DFT results

With PBEsol+DMFT, we obtain for Co2BC (P-6m2) a calculated E_g of 0.00 eV.